First-principles data

1. Na3GdBr6 (space group P21/c): r2SCAN+rVV10 C46 -0.2 GPa
2. V5CrRu2 (space group I4/mmm): r2SCAN unscreened Drude plasma frequency ħω_p 4.56 eV, minimum principal-axis bare plasma energy ħω_p,min 4.04 eV, lowest plasmon frequency 10.76 eV, αs (opaque sample) 37 %, visible light transmittance of a 10 nm film 12 %, spectral extent of optical hyperbolicity 0.00 eV